When the (0001) surface of IrPd3As8 in R-3 (10.4 Å film) is calculated with MGGAC, the WF is 5.09 eV.

We ran MS-PBEl on the (0001) surface of W3Mo2 in R-3m (13.6 Å film) and found that its WF is 4.14 eV.

When the (110) surface plane of RuFeP4 in P2/m (12.2 Å thick layer) is calculated with r2SCAN, the WF is 5.00 eV.

We ran PBEsol on a (110) film of RuPtNi2Al2 (about 8 Å thick, with Cu for the outermost Al) and found that its WF is 5.07 eV.

When the (110) surface plane of Ru2NiAl2 in I4mm (8.3 Å thick layer) is calculated with HSE12, the WF is 5.00 eV.

We ran PBEsol on the (110) surface plane of MnAl4 in I4/m (13.2 Å thick layer) and found that its WF is 4.21 eV.

We ran PBEsol on the (110) surface plane of NbW2Si6 in I4/mmm (9.1 Å thick layer) and found that its WF is 4.33 eV.

We ran PBEsol on the (100) surface plane of LaRhAsO in P4/nmm (4.1 Å thick layer) and found that its WF is 4.35 eV.

We ran HSE06 on the (11-20) surface plane of BaLaZn2Si2 in P-3m1 (6.4 Å thick layer) and found that its WF is 3.36 eV.

We ran r²SCAN+D3(BJ)-ATM on the (110) surface plane of MgScZrIr in F-43m (4.7 Å thick layer) and found that its WF is 3.78 eV.

We ran r2SCAN on a (010) thin film of MnCr2TaO8 (thickness t ≈ 10 Å (ordered-cell indices), S substitution at the outermost O sites) (remark: doubtful: the cells may differ in a second way, such as a distortion that only some of them made, so their differences needn't come from the stated change) and found that its WF is 5.80 eV.

When the (10-10) surface plane of Pd6Ge2Sb in P-62m (6.2 Å thick layer) is calculated with r2SCAN, the WF is 4.51 eV.

When the (11-20) surface plane of Ti2CoNi2Si4 in P3m1 (3.8 Å thick layer) is calculated with BEEF-vdW, the WF is 4.46 eV.

When the (11-20) surface plane of Zr6Ti12O in R-3m (9.0 Å thick layer) is calculated with PBEsol, the WF is 3.30 eV.

When the (001) surface of WCo8 in I4/mmm (7.0 Å film) is calculated with PBEsol, the WF is 4.77 eV.

When the (001) surface plane of FePd5Cu6 in Immm (17.2 Å thick layer) is calculated with WC, the WF is 4.81 eV.